IrAsS (Pmn2<sub>1</sub>, orthorhombic) / r²SCAN / conduction-band density-of-states effective mass: 1.2 m_0 / N<sub>c</sub> at 300 K: 3.4e+19 per cm³ / energy of the next conduction band above the lowest one: 0.00 eV / hole effective mass m<sub>p</sub>*: 0.53 m_0 / m*<sub>DOS</sub>,h: 0.80 m_0 / N<sub>v</sub> at 300 K: 1.8e+19 per cm³
CoFeTi<sub>6</sub> (I4/mmm, tetragonal) / r²SCAN / atomic volume: 15.2 Å^3/atom
Nb<sub>2</sub>S (C2/m, monoclinic) / r²SCAN / number of electrons in occupied 4d states per Nb atom: 4.2 / Nb 4d-band center vs. E<sub>F</sub> (occupied states): -2.45 eV / number of electrons in occupied 3p states per S atom: 4.4 / S 3p-band center vs. E<sub>F</sub> (occupied states): -5.40 eV
Ti3IrN (Pm-3m) / r²SCAN / optical dielectric constant (real part, 633 nm): 5.0 / dielectric loss factor ε″ at 633 nm wavelength: 20
PtRu<sub>2</sub>Nb (P4/mmm, tetragonal) / r²SCAN / atomic volume: 14.8 Å^3/atom
AlTmB<sub>4</sub> (Pbam, orthorhombic) / r²SCAN / average Bader charge of Tm: 1.67 e / average Bader charge of Al: 2.21 e / average Bader charge of B: -0.97 e
Cu<sub>2</sub>Hf<sub>3</sub> (I4/mmm, tetragonal) / r²SCAN / Hf 5d partial density of states at the Fermi level per eV per Hf atom: 0.77 / Cu 3d partial density of states at the Fermi level per eV per Cu atom: 0.058
Zr<sub>3</sub>Ba<sub>4</sub>O<sub>10</sub> (I4/mmm, tetragonal) / r²SCAN / CBM effective mass: 0.57 m_0